Calculated properties

According to r2SCAN+rVV10, Ag2GeTe2Se (space group Cmc21, no. 36) has a bulk modulus of 48 GPa.